Calculated properties

HgTeSe2, Sb_Se in a sheet, 1 of 24 replaced
functional: PBEsol
net μ_spin per cell: 1 μ_B
largest local spin magnetic moment μ_spin: 0.086 μ_B

tetragonal barium palladium tin phosphide (BaPd4SnP2) (P4/mmm), neutral Va_Ba, periodic cell with 32 atoms
functional: MS0
density of states within about 0.4 eV of the Fermi energy: 0.557 states/eV per atom

MgAg2SiSSe3 (Cm), (010) surface, 12.2 Å film
functional: HSE06
theoretical E_gap: 2.33 eV

Bi2Ti4O11 (C2/m), V substituting for Ti (site 2 of 2), 1 in 8
functional: PBEsol
net μ_spin per cell: 1 μ_B
largest local spin magnetic moment μ_spin: 0.589 μ_B

FeCoGa (I4mm), (100) surface, 5.7 Å film
functional: r²SCAN
magnetic moment: 1.45 μB per atom

tetragonal gadolinium oxychloride (P4/nmm), Br_Cl, 1 of 8 replaced
functional: HSE06
ΔE_sub: 0.55 eV

AuAl (I4/mcm), (110) surface, 12.3 Å film
functional: HSE06
remark: doubtful: it includes the strain energy of another functional's geometry
E_surf: 0.76 J m-2

orthorhombic lutetium zirconium oxide (Lu2ZrO5) (Cmcm)
functional: PBEsol
compression modulus: 156 GPa

1T-Ta2CS2 (P-3m1), sheet, 3 layers
functional: r²SCAN+D3(BJ)
cleaving energy: 0.50 J m-2

orthorhombic CdHg4Se3Te2(100) surface (Imm2), film thickness 6.7 Å
functional: HSE06
electron affinity (EA): 4.29 eV

Ag14GaGe (Amm2)
functional: PBEsol
density of states within about 0.4 eV of the Fermi energy: 0.288 states/eV per atom

monoclinic Mg-Y-Ru compound Mg3Y4Ru2(110) surface (P2/m), film thickness 3.4 Å
functional: HSE06
work function Φ: 3.12 eV

orthorhombic platinum palladium boride (Pt2PdB) (Cmcm)
functional: r²SCAN+SOC
density of states within about 0.2 eV of the Fermi energy: 0.437 states/eV per atom

triclinic WMo9Ge4Si2 (P1), Al_Si (next to 10 Mo), 1 of 4 replaced
functional: r²SCAN
ΔE_sub: 0.35 eV

hexagonal hafnium tantalum niobium nitride (HfTa2Nb3N6) (P-6m2), neutral Hf_Ta, periodic cell with 48 atoms
functional: r²SCAN+SOC
density of states within about 0.4 eV of the Fermi energy: 0.220 states/eV per atom

monoclinic indium titanium fluoride (In2TiF6) (C2/m)
functional: r²SCAN
remark: doubtful: it relaxed to a cell whose proportions differ from the given one's by over 8%
average volume per atom: 18.0 Å³/atom